Task: estimate the r2SCAN+rVV10 result for BiMo2O6Tl (space group #25) (ε_biax = +3% in the (100) plane).
Answer: longest distance from O to its first shell of neighbours 2.257 Å and strain normal to the (100) plane -2.512 %

Task: estimate the DFT (PBEsol) result for HfTi3O8 (space group C222) (+1.5% biaxial strain in the (100) plane).
Answer: longest distance from O to its first shell of neighbours 2.108 Å and strain normal to the (100) plane -1.716 %

Q: What does r2SCAN meta-GGA give for GeMgO6Sc2 (space group #14) (15 GPa)?
A: The longest distance from O to its first shell of neighbours is 2.295 Å and the change in volume is -6.727 %.

Task: estimate the DFT (PBE) result for MgO3Si (space group #12) (uniaxial strain ε = +1.5% along [010]).
Answer: longest distance from O to its first shell of neighbours 1.726 Å and mean transverse strain -0.437 %

Task: estimate the DFT (PBEsol) result for GeO8Si3 (space group #71) (2 GPa).
Answer: longest distance from O to its first shell of neighbours 1.877 Å and change in volume -0.725 %

Q: What does PBE+D3(BJ) give for NiO4Pt (space group #12) (ε_biax = -2% in the (100) plane)?
A: The longest distance from O to its first shell of neighbours is 2.011 Å and the strain normal to the (100) plane is 1.829 %.

Task: estimate the DFT (PBEsol) result for O3SiZn (space group #72) (ε_biax = +1.5% in the (001) plane).
Answer: longest distance from O to its first shell of neighbours 1.641 Å and strain normal to the (001) plane -1.195 %

Q: What does r2SCAN meta-GGA give for HfO4Zr (space group #7) (ε_biax = -1.6% in the (001) plane)?
A: The longest distance from O to its first shell of neighbours is 2.234 Å and the strain normal to the (001) plane is 1.085 %.

Q: What does DFT (PBE) give for Ca2O5V2 (space group #55) (uniaxial strain ε = -2.4% along [100]) (remark: not the ground state)?
A: The longest distance from O to its first shell of neighbours is 1.961 Å and the mean transverse strain is 0.816 %.

Task: estimate the DFT (PBE) result for Cd3GeIn2O8 (space group #8) (ε_biax = +0.75% in the (001) plane).
Answer: longest distance from O to its first shell of neighbours 2.264 Å and strain normal to the (001) plane -1.177 %

Task: estimate the DFT (PBE) result for K2Mn2O3 (space group P21/c) (-0.75% biaxial strain in the (100) plane).
Answer: longest distance from O to its first shell of neighbours 2.145 Å and strain normal to the (100) plane 0.796 %

Q: What does rev-vdW-DF2 give for O5W2 (space group #65) (ε_biax = +0.5% in the (001) plane)?
A: The longest distance from O to its first shell of neighbours is 2.190 Å and the strain normal to the (001) plane is -0.032 %.

Task: estimate the DFT (PBEsol) result for β-GaInO3 (ε_biax = -0.8% in the (001) plane).
Answer: longest distance from O to its first shell of neighbours 1.871 Å and strain normal to the (001) plane 0.584 %

Q: What does DFT (PBE) give for O5SnW (space group #31) (ε_biax = -1% in the (001) plane)?
A: The longest distance from O to its first shell of neighbours is 2.103 Å and the strain normal to the (001) plane is 1.106 %.

Task: estimate the DFT (PBEsol) result for orthorhombic perovskite BaO3Ti (uniaxial strain ε = +1.5% along [010]).
Answer: longest distance from O to its first shell of neighbours 1.979 Å and mean transverse strain -0.169 %

Q: What does r2SCAN meta-GGA give for ClO8Pb2Se2V (space group #4) (4 GPa)?
A: The longest distance from O to its first shell of neighbours is 1.962 Å and the change in volume is -6.614 %.